Calculations on the (10-10) surface of Co5Pd (P-3m1) (13.1 Å film) with PBEsol yield a specific surface energy of 2.37 J m-2.

Calculations on the Zr2Ti2C3 (001) surface (C2/m, No. 12) (15.8 Å film) with r2SCAN yield a specific surface energy of 2.15 J m-2.

Calculations on the (100) surface of MgTe (P42/mnm) (15.5 Å film) with r2SCAN yield a specific surface energy of 0.26 J m-2.

With HSE06, we obtain for the Ti6In2O (111) surface (Fm-3m, No. 225) (19.1 Å film) (remark: doubtful: it includes the strain energy of another functional's geometry) a specific surface energy of 2.19 J m-2.

Calculations on the SnSi4C (100) surface (Imm2, No. 44) (7.1 Å film) with PBEsol yield a specific surface energy of 1.01 J m-2.

Calculations on the Ba3O2 (110) surface (I4_1md, No. 109) (8.2 Å film) with MACE-MPA-0 (machine-learned potential) yield a specific surface energy of 0.04 J m-2.

With HSE06, we obtain for the ordered Mg0.4Cd0.6Te (100) surface (Imm2, No. 44) (6.9 Å film) a specific surface energy of 0.30 J m-2.

Calculations on the NaLi2Sb (110) surface (Fm-3m, No. 225) (7.2 Å film) with PET-MAD-S 1.6 (machine-learned potential) yield a specific surface energy of 0.60 J m-2.

With vdW-DF2, we obtain for the (001) surface of AuSn2 (C2/c) (10.7 Å film) (remark: doubtful: it includes the strain energy of another functional's geometry) a specific surface energy of 0.19 J m-2.

With HISS+SOC, we obtain for the Y3CoTe (010) surface (P2_1/m, No. 11) (9.7 Å film) (remark: doubtful: it includes the strain energy of another functional's geometry) a specific surface energy of 1.06 J m-2.

With LDA, we obtain for the ZrTiN (010) surface (Pmmn, No. 59) (10.3 Å film) (remark: doubtful: it includes the strain energy of another functional's geometry) a specific surface energy of 2.08 J m-2.

With TPSS, we obtain for the (010) surface of MgCdS2 (Pna21) (8.1 Å film) (remark: doubtful: it includes the strain energy of another functional's geometry) a specific surface energy of 0.42 J m-2.

With r2SCAN, we obtain for the Cs4ZnAs2 (11-20) surface (R-3m, No. 166) (9.2 Å film) a specific surface energy of 0.26 J m-2.

With PET-MAD-S 1.6 (machine-learned potential), we obtain for the (100) surface of NbNiGe (Pnma) (6.2 Å film) a specific surface energy of 2.67 J m-2.

Calculations on the Mg4La2AuAg (110) surface (Amm2, No. 38) (9.9 Å film) with HSE06 (remark: doubtful: it includes the strain energy of another functional's geometry) yield a specific surface energy of 1.10 J m-2.

Calculations on the Ti2TaFe (110) surface (P4/mmm, No. 123) (8.4 Å film) with PET-OMat-S (machine-learned potential) yield a specific surface energy of 1.96 J m-2.

With PBEsol, we obtain for the K2CuVS4 (100) surface (Fddd, No. 70) (6.7 Å film) (remark: doubtful) a specific surface energy of 0.99 J m-2.

With r²SCAN+rVV10, we obtain for the SrPb2F6 (001) surface (Immm, No. 71) (12.4 Å film) a specific surface energy of 0.44 J m-2.

Calculations on the Mg6AgAl (100) surface (I4/mmm, No. 139) (6.7 Å film) with PBEsol yield a specific surface energy of 0.83 J m-2.

Calculations on the TaCo4Al5 (101) surface (P4/mmm, No. 123) (5.6 Å film) with HSE06 (remark: doubtful: it includes the strain energy of another functional's geometry) yield a specific surface energy of 2.97 J m-2.

Calculations on the (010) surface of Cs2PbSn2Te4 (C2/m) (6.6 Å film) with r2SCAN yield a specific surface energy of 0.29 J m-2.

With PET-OMat-S (machine-learned potential), we obtain for the SrCuGe (100) surface (I4_1md, No. 109) (8.6 Å film) a specific surface energy of 0.78 J m-2.

With r2SCAN, we obtain for the ScPdAg (010) surface (Cmcm, No. 63) (13.7 Å film) a specific surface energy of 1.72 J m-2.

With r²SCAN+SOC, we obtain for the NbW2Mo (010) surface (Immm, No. 71) (9.0 Å film) a specific surface energy of 3.13 J m-2.

Calculations on the Ti3VCo4 (110) surface (P4/mmm, No. 123) (10.4 Å film) with PBEsol yield a specific surface energy of 2.08 J m-2.

With PBEsol, we obtain for the Ba2ThAg2Se5 (100) surface (C2/m, No. 12) (6.3 Å film) a specific surface energy of 0.53 J m-2.

Calculations on the ordered Ga0.5Al1.5NP (11-20) surface (P3m1, No. 156) (3.5 Å film) with r2SCAN yield a specific surface energy of 0.46 J m-2.

With PBEsol, we obtain for the Mg2La3Au3Sn (010) surface (Amm2, No. 38) (6.5 Å film) a specific surface energy of 1.16 J m-2.

Calculations on the LaPtRhGe2 (100) surface (P4/nmm, No. 129) (4.3 Å film) with r²SCAN+SOC yield a specific surface energy of 1.30 J m-2.

Calculations on the NiCu2 (0001) surface (P-3m1, No. 164) (18.4 Å film) with MS-B86bl yield a specific surface energy of 1.53 J m-2.

Calculations on the (001) surface of TaPt3Ni (C2/c) (8.9 Å film) with SevenNet-0 (machine-learned potential) yield a specific surface energy of 1.42 J m-2.

With PET-OMAD-S (machine-learned potential), we obtain for the SrLaGe4 (100) surface (I-4m2, No. 119) (9.0 Å film) a specific surface energy of 0.62 J m-2.